DFT results

Task: estimate the PBE+D3(BJ) result for In₂SeS (space group Cm, No. 8) (Cm site ordering, fraction of unlike pairs = 50%).
Answer: E_rel (reference: Cm ordering, 39% unlike pairs) -0.917 meV/atom

Task: estimate the GFN1-xTB (tight binding) result for GaAl₂As₃ (space group Cm, No. 8).
Answer: E_rel (reference: Cm ordering, 39% unlike pairs) -5.968 meV/atom

Task: estimate the r2SCAN meta-GGA result for Ge₂SeTe (space group Cm, No. 8) (Cm site ordering, fraction of unlike pairs = 50%).
Answer: E_rel (reference: Cm ordering, 39% unlike pairs) -7.171 meV/atom

Task: estimate the rigid-ion Morse (force field) result for MgZn2O3 (space group Imm2).
Answer: E_rel (reference: Cm ordering, 39% unlike pairs) -0.321 meV/atom

Task: estimate the SCAN result for Ga₂AlP₃ (space group Cm, No. 8) (Cm site ordering, fraction of unlike pairs = 44%) (remark: doubtful: it includes the strain energy of another functional's geometry).
Answer: E_rel (reference: Cm ordering, 39% unlike pairs) 0.021 meV/atom

Q: What does PET-OMAD-S (machine-learned potential) give for Cd₃SeTe₂ (space group Cm, No. 8)?
A: The E_rel (reference: Cm ordering, 39% unlike pairs) is -0.896 meV/atom.